Computed values

With PBEsol+D3(BJ), we obtain for SrPbBr₄ [#129] a calculated smallest direct gap of 2.795 eV. Calculations on BaAl₂SnO₆ [#121] with HSE06@PBE yield a calculated smallest direct gap of 2.353 eV. With HSE06@PBE, we obtain for PbSi₄C₇ [#174] (in the GeSi₄C₇ lattice) a calculated smallest direct gap of 0.810 eV. Calculations on ordered Mg₀.₂₅Cd₀.₅Zn₀.₂₅O [#8] (under an applied pressure of 5 GPa) with HSE06@PBE yield a calculated smallest direct gap of 1.881 eV. Calculations on AlBN₂ [#160] (-1% biaxial strain parallel to (0001)) with DFT (PBEsol) yield a calculated smallest direct gap of 3.760 eV. With r2SCAN meta-GGA, we obtain for corundum-type indium oxide a calculated smallest direct gap of 1.808 eV. In experiments on In2O3 (cubic, Ia-3), the band gap is 2.8 eV. With HSE06@PBE, we obtain for MoSeTe [#187] a calculated smallest direct gap of 1.189 eV. Calculations on Ga₃AsSb₂ [#44] (shear strain of +3.6% between the [010] and [001] directions) with LAK yield a calculated smallest direct gap of 0.594 eV. Calculations on AuBr (gold(I) bromide) [#138] (+2% strain along the [100] axis, no transverse cell relaxation) with PBE+D3(BJ) yield a calculated smallest direct gap of 1.563 eV. Calculations on SbSeS [#12] (under an applied pressure of 1.5 GPa) with HSE06 hybrid DFT yield a calculated smallest direct gap of 1.298 eV. With SCAN, we obtain for SrBaHf2O6 [Fm-3m] a calculated smallest direct gap of 4.206 eV. With HSE06@PBE, we obtain for SnSi₂O₆ [#5] a calculated smallest direct gap of 5.498 eV. With HSE06@PBE, we obtain for Al₃Ga₃As₄P₂ [#8] a calculated smallest direct gap of 2.090 eV. Calculations on Ga₂InN₃ [#146] (uniaxial [0001] strain of +1.6%) with WC yield a calculated smallest direct gap of 0.719 eV. Calculations on K₃RbSeTe₄ [#44] with r2SCAN meta-GGA yield a calculated smallest direct gap of 1.010 eV. Calculations on MgSnSi₂O₇ [#5] (shear strain of +2.25% between the [001] and [010] directions) with HSE06@PBE yield a calculated smallest direct gap of 5.085 eV. With r2SCAN meta-GGA, we obtain for CsNbWO6 [Imma] a calculated smallest direct gap of 3.388 eV. Calculations on wurtzite silicon carbide (uniaxial [0001] strain of +1%) with GW (G₀W₀@PBE) yield a calculated smallest direct gap of 4.966 eV. In experiments on unstrained SiC (cubic, F-43m), the smallest direct gap is 6.0 eV (300 K). Calculations on ZrSi2O6 [C2] with HSE06@PBE yield a calculated smallest direct gap of 7.218 eV. With optB86b-vdW, we obtain for Mg2CdZn2Te5 [Imm2] a calculated smallest direct gap of 1.319 eV. Calculations on Zn₂LaSbO₆ [#148] with HSE06@PBE yield a calculated smallest direct gap of 4.653 eV. Calculations on La₂ZrN₂S₂ [#187] with DFT (PBE) yield a calculated smallest direct gap of 0.388 eV. With r2SCAN+rVV10, we obtain for SnO (tin monoxide) [#64] a calculated smallest direct gap of 1.994 eV. Experimentally, SnO (P4/nmm) has a smallest direct gap of 2.27 eV. Calculations on ordered Ge₀.₆₂₅Si₀.₃₇₅ [#156] with HSEsol yield a calculated smallest direct gap of 0.965 eV.